DFT results

crystal & space group & system & theory & remark & relative energy vs. P21/m ordering [meV atom⁻¹] \\
\hline
orthorhombic AgAuS & Ima2 & ordered, space group P1, 50% unlike pairs & optB88-vdW & doubtful: it includes the strain energy of another functional's geometry & 17.50 \\
monoclinic ordered Sc0.75Al0.25N & P2/m & - & LDA & doubtful: it includes the strain energy of another functional's geometry & 22.19 \\
SbSeCl & Cm & - & HISS+SOC & doubtful: it includes the strain energy of another functional's geometry & 0.908 \\
monoclinic ordered MoS0.5Se1.5 & Cm & - & GFN1-xTB (tight binding) & doubtful: it relaxed to a cell whose proportions differ from the given one's by over 8% & 5.299 \\
monoclinic BiSbSe3 & Cm & - & HSE06 & doubtful: it includes the strain energy of another functional's geometry & -4.401 \\
monoclinic SbAsTe3 & Pm & ordered, space group Pm, 67% unlike pairs & HSE06 & doubtful: it includes the strain energy of another functional's geometry & -1.478 \\
TeAsI & C2 & - & revPBE0 & doubtful: it includes the strain energy of another functional's geometry & 89.45 \\
trigonal ZrSeTe & P3m1 & - & PET-OMat-S (machine-learned potential) & doubtful: it includes the strain energy of another functional's geometry & 0.079 \\
SnPTe3 & Pm & Pm order with 67% unlike pairs & WC & doubtful: it includes the strain energy of another functional's geometry & 22.84 \\